Calculated properties

1. Pd8AuTe2 (Pnma), wavelength: 633, thickness: 10: r2SCAN lowest of the three principal plasma energies 2.45 eV, ω_p,mid/ω_p,max (principal values) 0.93, reflectance R at λ = 633 nm 62 %, Q_LSP (−ε′/ε″) at 633 nm 0.34, CIE L* 82, colour coordinate a* 0.00
2. GaTa4Te4Se4 (F-43m): r2SCAN lowest of the three principal plasma energies 0.53 eV, ω_p,mid/ω_p,max (principal values) 1, solar absorption efficiency of a flat surface 66 %, visible light transmittance of a film 10 nm thick 48 %, Q_LSP (−ε′/ε″) at 633 nm 0.00, reflectance R at λ = 633 nm 33 %
3. La3RhSn (Pnma), wavelength: 633, thickness: 10: r2SCAN lowest of the three principal plasma energies 1.84 eV, ω_p,mid/ω_p,max (principal values) 0.93, reflectance R at λ = 633 nm 52 %, Q_LSP (−ε′/ε″) at 633 nm 0.00, CIE L* 75, colour coordinate a* 2
4. AgMg3Se4 (Pm-3m): r²SCAN+rVV10 lowest of the three principal plasma energies 3.29 eV, ω_p,mid/ω_p,max (principal values) 1, solar absorption efficiency of a flat surface 70 %, visible light transmittance of a film 10 nm thick 85 %, Q_LSP (−ε′/ε″) at 633 nm 0.00, reflectance R at λ = 633 nm 12 %